HfTiVTe6 (space group P3m1), under biaxial strain of -1.6% in the (0001) plane | HSE06+D3(BJ) | largest local spin magnetic moment μ_spin: 1.658 Bohr magnetons
TaCr3Al2C2 (space group P3m1) | HSE (remark: without LO-TO splitting) | ω_max(Γ): 717 cm^-1